Calculated properties

SrCa2MgAg4 (R-3m, rhombohedral)
functional: r2SCAN meta-GGA
permittivity at 633 nm (ε1): -12
permittivity at 633 nm (ε2): 10

ZrNb2Co (P21/m, monoclinic)
functional: r2SCAN meta-GGA
permittivity at 633 nm (ε1): -6.0
permittivity at 633 nm (ε2): 33

CaY2Au6 (P6/mmm, hexagonal)
functional: r2SCAN meta-GGA
permittivity at 633 nm (ε1): -6.8
permittivity at 633 nm (ε2): 9.0

LaNiAl3 (I4mm, tetragonal)
functional: r2SCAN meta-GGA
permittivity at 633 nm (ε1): -1.8
permittivity at 633 nm (ε2): 20

HfPd14Cu (P4/mmm)
functional: r2SCAN meta-GGA
permittivity at 633 nm (ε1): -13
permittivity at 633 nm (ε2): 18

Hf4SnTe5 (C2/m, monoclinic)
functional: r2SCAN+rVV10
permittivity at 633 nm (ε1): 5.1
permittivity at 633 nm (ε2): 13

cubic BaPbO3 (Pm-3m, cubic)
functional: r2SCAN meta-GGA
permittivity at 633 nm (ε1): 4.5
permittivity at 633 nm (ε2): 1.9

BaInGeF (P4/nmm)
functional: r2SCAN+rVV10
permittivity at 633 nm (ε1): 28
permittivity at 633 nm (ε2): 9.7

Sc6SiTe3S2 (C2/m, monoclinic)
functional: r2SCAN meta-GGA
permittivity at 633 nm (ε1): 3.0
permittivity at 633 nm (ε2): 12

V2Ni9Cu (P4/mmm)
functional: r2SCAN meta-GGA
permittivity at 633 nm (ε1): -11
permittivity at 633 nm (ε2): 46

VAuGa (P4/nmm, tetragonal)
functional: r2SCAN meta-GGA
permittivity at 633 nm (ε1): 11
permittivity at 633 nm (ε2): 25

MnCuSb2 (P-3m1, trigonal)
functional: r2SCAN meta-GGA
permittivity at 633 nm (ε1): -14
permittivity at 633 nm (ε2): 27

ZrOsP (P-62m, hexagonal)
functional: r2SCAN meta-GGA
permittivity at 633 nm (ε1): 13
permittivity at 633 nm (ε2): 20

Y3Ni2Si4 (C2/m)
functional: r2SCAN meta-GGA
permittivity at 633 nm (ε1): 2.8
permittivity at 633 nm (ε2): 17

Sc5Pt2Sb (I4/mcm)
functional: r2SCAN meta-GGA
permittivity at 633 nm (ε1): -2.8
permittivity at 633 nm (ε2): 13

Nb6VAu (Cmmm)
functional: r2SCAN meta-GGA
permittivity at 633 nm (ε1): -11
permittivity at 633 nm (ε2): 26

ZrCo4Si2 (P42/mnm, tetragonal)
functional: r2SCAN meta-GGA
permittivity at 633 nm (ε1): -2.7
permittivity at 633 nm (ε2): 25

Ca2Ir2Si2B (C2/m, monoclinic)
functional: r2SCAN meta-GGA
permittivity at 633 nm (ε1): 4.1
permittivity at 633 nm (ε2): 11

YMo2Si2C (P4/mmm, tetragonal)
functional: r2SCAN meta-GGA
permittivity at 633 nm (ε1): 1.0
permittivity at 633 nm (ε2): 24

Ag2CuTeSe4 (I-4)
functional: r2SCAN+rVV10
permittivity at 633 nm (ε1): 1.9
permittivity at 633 nm (ε2): 12

Sr3Ag2Bi4 (C2/m)
functional: r2SCAN+rVV10
permittivity at 633 nm (ε1): 6.0
permittivity at 633 nm (ε2): 11

ScMgPtAu (F-43m)
functional: r2SCAN meta-GGA
permittivity at 633 nm (ε1): -8.0
permittivity at 633 nm (ε2): 4.5

LiIrAl2 (Fm-3m, cubic)
functional: r2SCAN meta-GGA
permittivity at 633 nm (ε1): -7.4
permittivity at 633 nm (ε2): 4.0

Ba4Bi2N (I4/mmm, tetragonal)
functional: r2SCAN+rVV10
permittivity at 633 nm (ε1): 11
permittivity at 633 nm (ε2): 3.1